Simulation summary

Compound & Symmetry & Theory & V$_{zz}$(V) [×10²¹ V/m²] & η of the EFG at V & Modulus of the vanadium nuclear quadrupole coupling e²Qq/h [MHz] & Highest pure quadrupole resonance frequency of vanadium [MHz] & V$_{zz}$(Mo) [×10²¹ V/m²] & η of the EFG at Mo \\
\hline
VW$_4$Mo$_4$ & No. 69 & r2SCAN & 0.70 & 0.33 & 0.883 & 0.187 & 0.87 & 0.46 \\